{"formula": "CuMnSb", "sg": "I-4m2", "case": "+2% uniaxial strain along [001], other dimensions held", "xc": "GGA-PBEsol", "mean distance to the closest neighbouring atom [Å]": 2.607, "d_min(Sb–first shell) [Å]": 2.607, "maximum distance from Sb to its first-shell neighbors [Å]": 2.607}
{"formula": "SnSi7", "sg": "P3m1", "case": "+3.6% uniaxial strain along [0001], other dimensions held", "xc": "r²SCAN", "mean distance to the closest neighbouring atom [Å]": 2.421, "d_min(Si–first shell) [Å]": 2.404, "maximum distance from Si to its first-shell neighbors [Å]": 2.678}
{"formula": "NiCo3Si8", "sg": "R-3m", "case": "-3% biaxial strain in the (0001) plane, other dimensions held", "xc": "GGA-PBEsol", "mean distance to the closest neighbouring atom [Å]": 2.246, "d_min(Si–first shell) [Å]": 2.231, "maximum distance from Si to its first-shell neighbors [Å]": 2.622}
{"formula": "EuZn2PAs", "sg": "P3m1", "case": "+1.2% shear strain between [11-20] and [1-100]", "xc": "GGA-PBE", "mean distance to the closest neighbouring atom [Å]": 2.597, "d_min(As–first shell) [Å]": 2.521, "maximum distance from As to its first-shell neighbors [Å]": 2.631}
{"formula": "ScBiSTe2", "case": "nanosheet, +3% biaxial strain in its plane", "xc": "r²SCAN", "mean distance to the closest neighbouring atom [Å]": 2.930, "thickness excluding van der Waals radii [Å]": 6.604, "d_min(S–first shell) [Å]": 2.869, "maximum distance from S to its first-shell neighbors [Å]": 3.065}
{"formula": "Mo2W2Se3STe4", "case": "nanosheet, +1% biaxial strain in its plane", "xc": "r²SCAN", "mean distance to the closest neighbouring atom [Å]": 2.563, "thickness excluding van der Waals radii [Å]": 3.493, "d_min(Te–first shell) [Å]": 2.712, "maximum distance from Te to its first-shell neighbors [Å]": 2.726}
{"formula": "C14 ScFe2", "sg": "P63/mmc", "case": "on the lattice of TaFe2", "xc": "GGA-PBE", "mean distance to the closest neighbouring atom [Å]": 2.519, "mean distance d_avg of the 16 nearest atoms from the Sc site [Å]": 2.839}
{"formula": "NaPdPSe4", "sg": "I4/mcm", "case": "-1.5% biaxial strain in the (100) plane, other dimensions held", "xc": "GGA-PBEsol", "mean distance to the closest neighbouring atom [Å]": 2.380, "d_min(Pd–first shell) [Å]": 2.433, "maximum distance from Pd to its first-shell neighbors [Å]": 2.433}
{"formula": "Zn8CdMgO10", "sg": "P3m1", "case": "+2% uniaxial strain along [1-100], other dimensions held", "xc": "GGA-PBEsol", "mean distance to the closest neighbouring atom [Å]": 1.994, "d_min(O–first shell) [Å]": 1.962, "maximum distance from O to its first-shell neighbors [Å]": 2.231}
{"formula": "Bi3Ni4Sb", "sg": "P-6m2", "case": "on the lattice of Pd4Bi3Sb", "xc": "GGA-PBEsol", "mean distance to the closest neighbouring atom [Å]": 2.741, "mean distance d_avg of the 8 nearest atoms from the Ni site [Å]": 2.814}
{"formula": "Na3BS3", "sg": "C2/c", "case": "+4.5% shear strain between [001] and [010]", "xc": "GGA-PBEsol", "mean distance to the closest neighbouring atom [Å]": 2.241, "d_min(S–first shell) [Å]": 1.830, "maximum distance from S to its first-shell neighbors [Å]": 1.853}
{"formula": "HfZrPb2O6", "sg": "Pmm2", "case": "on the lattice of Pb2ZrTiO6", "xc": "GGA-PBE", "mean distance to the closest neighbouring atom [Å]": 2.097, "mean distance d_avg of the 6 nearest atoms from the Hf site [Å]": 2.063}
{"formula": "AuGaCl4", "sg": "C2/m", "case": "on the lattice of AuAlCl4", "xc": "PBE+D3(BJ)", "mean distance to the closest neighbouring atom [Å]": 2.433, "mean distance d_avg of the 6 nearest atoms from the Ga site [Å]": 2.395}
{"formula": "Ni2CoRuSi8", "sg": "Cm", "case": "+3.6% shear strain between [100] and [010]", "xc": "GGA-PBE", "mean distance to the closest neighbouring atom [Å]": 2.334, "d_min(Si–first shell) [Å]": 2.310, "maximum distance from Si to its first-shell neighbors [Å]": 2.969}
{"formula": "TiZrPb2O6", "sg": "P4mm", "case": "+2.4% biaxial strain in the (110) plane, other dimensions held", "xc": "GGA-PBEsol", "mean distance to the closest neighbouring atom [Å]": 2.071, "d_min(Zr–first shell) [Å]": 1.954, "maximum distance from Zr to its first-shell neighbors [Å]": 2.081}
{"formula": "FeBr3", "sg": "P63/mcm", "case": "on the lattice of FeCl3", "xc": "rev-vdW-DF2", "mean distance to the closest neighbouring atom [Å]": 2.376, "mean distance d_avg of the 2 nearest atoms from the Br site [Å]": 2.376}
{"formula": "K2NiF6", "sg": "Fm-3m", "case": "on the lattice of Rb2NiF6", "xc": "GGA-PBE", "mean distance to the closest neighbouring atom [Å]": 2.094, "mean distance d_avg of the 12 nearest atoms from the K site [Å]": 3.070}
{"formula": "NaBiO2", "sg": "P63/mmc", "case": "on the lattice of InBiO2", "xc": "GGA-PBE", "mean distance to the closest neighbouring atom [Å]": 2.286, "mean distance d_avg of the 2 nearest atoms from the Na site [Å]": 2.232}
{"formula": "WCu2Br6", "case": "nanosheet", "xc": "GGA-PBE", "mean distance to the closest neighbouring atom [Å]": 2.399, "thickness excluding van der Waals radii [Å]": 2.965, "lattice parameter a [Å]": 6.778, "mean distance d_avg of the 6 nearest atoms from the W site [Å]": 2.544}
{"formula": "TaAlO4", "sg": "C2/m", "case": "-1.5% uniaxial strain along [010], other dimensions held", "xc": "GGA-PBE", "mean distance to the closest neighbouring atom [Å]": 1.869, "d_min(Ta–first shell) [Å]": 1.820, "maximum distance from Ta to its first-shell neighbors [Å]": 2.294}
{"formula": "PbCdO3", "sg": "R32", "case": "on the lattice of CdSnO3", "xc": "GGA-PBEsol", "mean distance to the closest neighbouring atom [Å]": 2.140, "mean distance d_avg of the 6 nearest atoms from the Pb site [Å]": 2.167}
{"formula": "MgZnSi2O6", "sg": "Cm", "case": "+2% uniaxial strain along [010], other dimensions held", "xc": "GGA-PBEsol", "mean distance to the closest neighbouring atom [Å]": 1.713, "d_min(Si–first shell) [Å]": 1.606, "maximum distance from Si to its first-shell neighbors [Å]": 1.714}
{"formula": "AlNi2Ti2Sb", "sg": "R3m", "case": "+1.6% biaxial strain in the (0001) plane, other dimensions held", "xc": "GGA-PBEsol", "mean distance to the closest neighbouring atom [Å]": 2.453, "d_min(Ti–first shell) [Å]": 2.362, "maximum distance from Ti to its first-shell neighbors [Å]": 2.972}
{"formula": "SnGeN2", "sg": "Ima2", "case": "-2.25% biaxial strain in the (001) plane, other dimensions held", "xc": "r²SCAN", "mean distance to the closest neighbouring atom [Å]": 1.940, "d_min(Ge–first shell) [Å]": 1.824, "maximum distance from Ge to its first-shell neighbors [Å]": 1.879}